Computed values

Compound  Space group  Theory  Remark  Energy of mixing ΔE_mix (reference states: MgS and CdS, both in space group F-43m) [meV atom⁻¹]
tetragonal MgCdS₂ (magnesium cadmium sulfide)  P-4m2  DFT-HSE06  doubtful: it includes the strain energy of another functional's geometry  0.270